Calculated properties

Within r2SCAN+rVV10, a (100)-oriented surface of tetragonal Al1 N1 Ni1 Sc1 in No. 129 (6.6 Å thick) is found to have a computed E_g of 0.0 eV.

As measured, V3Al (Pm-3n) has a band gap of 0 eV (A15, a metal, no gap). V3Al in Pm-3n was studied in hybrid DFT (HSE06), where its computed E_g equals 0.0 eV.

A (001)-oriented surface of monoclinic As2 Ba1 P1 in No. 12 (9.0 Å thick) was studied in HSEsol, where its computed E_g equals 0.5 eV.

Within HISS, Ti2Ru in Cmcm is found to have a computed E_g of 0.0 eV.

Within hybrid DFT (HSE06), a sheet of MnAs2F12 in P-1 (2 layers) is found to have a computed E_g of 5.2 eV.

monoclinic Cl2 H1 K1 in No. 12 was studied in hybrid DFT (HSE06), where its computed E_g equals 6.6 eV.

Within hybrid DFT (HSE06), a (11-20)-oriented surface of rhombohedral Co1 Ni1 Pt1 Si3 in No. 160 (3.7 Å thick) is found to have a computed E_g of 0.0 eV.

monoclinic ordered InTe0.25S0.75 in No. 6 was studied in hybrid DFT (HSE06), where its computed E_g equals 1.0 eV.

The (001) surface of Nb2Pt3 in Immm (21.2 Å film) was studied in r2SCAN+SOC, where its computed E_g equals 0.0 eV.

Within hybrid DFT (HSE06), a (100)-oriented surface of tetragonal In1 Ir2 U2 in No. 127 (11.4 Å thick) is found to have a computed E_g of 0.0 eV.

A (001)-oriented surface of orthorhombic Fe2 Ge1 O5 in No. 63 (14.2 Å thick) was studied in HSE12, where its computed E_g equals 2.6 eV.

Within hybrid DFT (HSE06), the (001) surface of BaScTe3 in C2/m (8.1 Å film) is found to have a computed E_g of 0.8 eV.